trigonal Cr2AgRb2KO8 (space group No. 164) / vdW-DF-cx / ΔH_mix relative to K3AgCr2O8 (P-3m1) and Rb3AgCr2O8 (P-3m1) 7.352 meV atom⁻¹